{"formula": "L12 TiAl₃", "xc": "MS-PBEl", "density of states within about 0.2 eV of the Fermi energy [states/eV per atom]": 0.566, "⟨v_F⟩ [10⁵ m/s]": 5.197}
{"formula": "ZrZn₃", "sg": "No. 194", "case": "(0001) slab, 6.5 Å thick", "xc": "WC", "remark": "doubtful", "density of states within about 0.2 eV of the Fermi energy [states/eV per atom]": 0.664}
{"formula": "NbVMo₂B₄", "sg": "No. 38", "xc": "HSE06", "density of states within about 0.2 eV of the Fermi energy [states/eV per atom]": 0.353}
{"formula": "Sc3RhCo2Ge3", "sg": "Amm2", "case": "(010) surface, 16.6 Å film", "xc": "PBEsol", "density of states within about 0.2 eV of the Fermi energy [states/eV per atom]": 0.718}
{"formula": "Ga₃Bi", "sg": "No. 194", "xc": "r2SCAN", "remark": "doubtful: it relaxed to a cell whose proportions differ from the given one's by over 8%", "density of states within about 0.2 eV of the Fermi energy [states/eV per atom]": 0.384}
{"formula": "PdNiCu2", "sg": "R-3m", "xc": "HSEsol", "density of states within about 0.2 eV of the Fermi energy [states/eV per atom]": 0.271, "spin polarization near E_F [%]": -8.08, "maximum local spin moment [Bohr magnetons]": 1.121}
{"formula": "Ag₄Zn₂Ga₅", "sg": "No. 12", "case": "(001) slab, 6.3 Å thick", "xc": "PBEsol", "remark": "doubtful", "density of states within about 0.2 eV of the Fermi energy [states/eV per atom]": 0.416}
{"formula": "Pd₂NiTe₆", "sg": "No. 12", "case": "(010) slab, 4.0 Å thick", "xc": "r2SCAN", "density of states within about 0.2 eV of the Fermi energy [states/eV per atom]": 0.502}
{"formula": "Sr2CoOsO6", "sg": "I4/m", "xc": "PBEsol", "density of states within about 0.2 eV of the Fermi energy [states/eV per atom]": 0.829, "spin polarization near E_F [%]": 17.94, "maximum local spin moment [Bohr magnetons]": 2.578}
{"formula": "Pt4Pd3", "sg": "Immm", "xc": "HISS", "density of states within about 0.2 eV of the Fermi energy [states/eV per atom]": 1.169}
{"formula": "Mg₂Si", "sg": "No. 189", "case": "(10-10) slab, 12.2 Å thick", "xc": "PBEsol", "density of states within about 0.2 eV of the Fermi energy [states/eV per atom]": 0.287}
{"formula": "CaNiAsN", "sg": "No. 129", "case": "(100) slab, 7.3 Å thick", "xc": "r2SCAN+rVV10", "density of states within about 0.2 eV of the Fermi energy [states/eV per atom]": 0.487}
{"formula": "Ta₂Co₆B", "sg": "No. 225", "xc": "r2SCAN", "density of states within about 0.2 eV of the Fermi energy [states/eV per atom]": 0.418, "spin polarization near E_F [%]": -86.72, "maximum local spin moment [Bohr magnetons]": 0.262}
{"formula": "Ti4GeC2Bi", "sg": "P-6m2", "case": "(11-20) surface, 4.7 Å film", "xc": "PBEsol", "density of states within about 0.2 eV of the Fermi energy [states/eV per atom]": 0.581}
{"formula": "β-ZrSi", "sg": "Cmcm", "case": "(100) surface, 7.5 Å film", "xc": "r2SCAN", "density of states within about 0.2 eV of the Fermi energy [states/eV per atom]": 0.680}
{"formula": "CaIrB", "sg": "No. 12", "case": "(110) slab, 10.9 Å thick", "xc": "r2SCAN+SOC", "density of states within about 0.2 eV of the Fermi energy [states/eV per atom]": 0.326}
{"formula": "YMn2GeSi", "case": "(100) film, about 8 Å thick, with Cr for the outermost Mn", "xc": "r2SCAN", "density of states within about 0.2 eV of the Fermi energy [states/eV per atom]": 0.651, "spin polarization near E_F [%]": 22.17, "maximum local spin moment [Bohr magnetons]": 3.329}
{"formula": "BaPdAlSi₂", "sg": "No. 119", "case": "(100) slab, 6.4 Å thick", "xc": "v2-sregTM", "density of states within about 0.2 eV of the Fermi energy [states/eV per atom]": 0.549}
{"formula": "Au₉Sn", "sg": "No. 12", "case": "(010) slab, 8.3 Å thick", "xc": "PBEsol", "density of states within about 0.2 eV of the Fermi energy [states/eV per atom]": 0.346}
{"formula": "TiRu₃RhAl₃", "sg": "No. 99", "xc": "r2SCAN", "remark": "doubtful", "density of states within about 0.2 eV of the Fermi energy [states/eV per atom]": 0.557}
{"formula": "TaWMo₄", "sg": "No. 65", "case": "(100) slab, 4.5 Å thick", "xc": "MS-PBEl", "density of states within about 0.2 eV of the Fermi energy [states/eV per atom]": 1.054}
{"formula": "PdPtSb₂", "sg": "No. 164", "case": "(10-10) slab, 3.6 Å thick", "xc": "LDA", "density of states within about 0.2 eV of the Fermi energy [states/eV per atom]": 0.920}
{"formula": "YPt2Sn", "case": "(10-10) film, about 12 Å thick", "xc": "PBEsol", "density of states within about 0.2 eV of the Fermi energy [states/eV per atom]": 0.492}
{"formula": "SrLaAgIn", "sg": "No. 216", "case": "(110) slab, 5.5 Å thick", "xc": "r2SCAN", "density of states within about 0.2 eV of the Fermi energy [states/eV per atom]": 0.902}